Simulation summary

With r2SCAN, we obtain for tetragonal Ba5In in No. 123 (+2.4% biaxial strain parallel to (100), zero out-of-plane strain) a mean density of states in a window of roughly ±0.2 eV centred on EF of 1.430 states/eV per atom, a strain energy of 5.015 meV per atom and a mean in-plane normal stress in the tension-positive convention of 0.591 GPa.

Calculations on rhombohedral nickel selenide (NiSe) in No. 166 (same cell size and shape as NiTe) with rVV10 yield a mean density of states in a window of roughly ±0.2 eV centred on EF of 0.992 states/eV per atom and a mean carrier speed at the Fermi energy of 3.085 10⁵ m/s.

With vdW-DF-cx, we obtain for tetragonal YMnRuSi2 in No. 119 a magnetization M of 0.5 μ_B/atom.

Calculations on trigonal Ba3P2O2Te6 in No. 164 with HSE03 yield a calculated minimum direct energy gap of 0.277 eV.

Calculations on rhombohedral CuCd2Zn3O6 in No. 146 with PBEsol+SOC yield a magnetization M of 0.1 μ_B/atom.

With r2SCAN, we obtain for orthorhombic Mg3La3Cu2AuZn3 in No. 44 a mean interatomic distance between gold and its 8 nearest neighbouring atoms of 3.059 Å.

With PBEsol, we obtain for orthorhombic Ti3B4 in No. 71 a heat of formation of -1.0 eV per atom.

Calculations on rhombohedral ordered Si0.3Ge0.7 in No. 160 (+2% biaxial strain parallel to (0001), zero out-of-plane strain) with r2SCAN yield a strain energy of 10.76 meV per atom and a mean in-plane normal stress in the tension-positive convention of 3.746 GPa.

With PBEsol, we obtain for hexagonal Zr3PtAl3Si2 in No. 189 a lattice parameter a of 6.700 Å, a length of lattice vector c of 3.880 Å, a density of 6.670 g/cm^3 and a mean nearest-neighbor separation of 2.636 Å.

Calculations on orthorhombic Nb3V2Cr in No. 65 with r2SCAN (remark: doubtful: the cell and its end members may not have kept one structure) yield a mixing energy relative to V5Cr and Nb5Cr in the Cmmm structure of 30.90 meV per atom.

With LDA, we obtain for tetragonal CdY2Ag in No. 123 a heat of formation of -0.4 eV per atom.

Calculations on rhombohedral TaHfCN in No. 160 with HSE06 yield a mean atomic volume of 11 A^3/atom.